Calculated properties

Calculations on amorphous Ta77Ti16Nb7 oxide with r2SCAN+rVV10 (remark: a learned potential made the glass; this method failed its lab check; its conductivities tend to be low) yield a k_AF (T = 100 K) of 0.368 W m⁻¹ K⁻¹, a k_AF (T = 150 K) of 0.503 W m⁻¹ K⁻¹, a k_AF (T = 200 K) of 0.600 W m⁻¹ K⁻¹, a k_AF (T = 250 K) of 0.671 W m⁻¹ K⁻¹, a k_AF (T = 400 K) of 0.794 W m⁻¹ K⁻¹ and a k_AF (T = 500 K) of 0.836 W m⁻¹ K⁻¹.

With r2SCAN meta-GGA, we obtain for vanadium incorporated on the Zr site in non-crystalline Zr–O (33.3 at.% Zr and 66.7 at.% O) (mean across sites) (remark: the same calculation in HSE06 failed its lab check; a learned potential made the glass) a trap level E_t − E_v (+1/0) of 1.55 eV, a trap level E_t − E_v (0/-1) of 2.27 eV and a trap level E_t − E_v (-1/-2) of 3.53 eV.

With r2SCAN with HSE06's shift, we obtain for amorphous In49Ga22Zn22Sn7 oxide (remark: a learned potential made the glass) a refractive index at 633 nm of 2.066.

With r2SCAN+rVV10, we obtain for non-crystalline Al₀.₇₅Zr₀.₂Ti₀.₀₅O₁.₆₂₅ (remark: a learned potential made the glass) a mean Born effective charge of aluminum of 2.88 e, a mean Born effective charge of oxygen of -2.04 e, a mean Born effective charge of titanium of 4.16 e and a mean Born effective charge of zirconium of 4.69 e.

Calculations on non-crystalline Ge₀.₃Te₀.₅₇Se₀.₁₃ with r2SCAN+rVV10 (remark: a learned potential made the glass) yield a constant-volume specific heat (harmonic approximation, 100 K) of 0.184 J g⁻¹ K⁻¹, a constant-volume specific heat (harmonic approximation, 150 K) of 0.209 J g⁻¹ K⁻¹, a constant-volume specific heat (harmonic approximation, 200 K) of 0.221 J g⁻¹ K⁻¹, a constant-volume specific heat (harmonic approximation, 250 K) of 0.227 J g⁻¹ K⁻¹, a constant-volume specific heat (harmonic approximation, 300 K) of 0.230 J g⁻¹ K⁻¹ and a constant-volume specific heat (harmonic approximation, 400 K) of 0.233 J g⁻¹ K⁻¹.

Calculations on non-crystalline In₀.₅₁Si₀.₂₇Ge₀.₂₂O₁.₇₄₅ with r2SCAN+rVV10 (remark: a learned potential made the glass; this method failed its lab check; its conductivities tend to be low) yield a k_AF (T = 300 K) of 0.632 W m⁻¹ K⁻¹ and a 300 K thermal diffusivity of 0.281 mm²/s.

Calculations on amorphous Al55Y40Zr5 oxide with r2SCAN+rVV10 (remark: a learned potential made the glass) yield a constant-volume specific heat (harmonic approximation, 100 K) of 0.204 J g⁻¹ K⁻¹, a constant-volume specific heat (harmonic approximation, 150 K) of 0.327 J g⁻¹ K⁻¹, a constant-volume specific heat (harmonic approximation, 200 K) of 0.428 J g⁻¹ K⁻¹, a constant-volume specific heat (harmonic approximation, 250 K) of 0.506 J g⁻¹ K⁻¹, a constant-volume specific heat (harmonic approximation, 300 K) of 0.565 J g⁻¹ K⁻¹ and a constant-volume specific heat (harmonic approximation, 400 K) of 0.643 J g⁻¹ K⁻¹.

With r2SCAN meta-GGA, we obtain for amorphous Ti54Hf46 oxide (remark: a learned potential made the glass) a static relative permittivity ε_r of 24.031.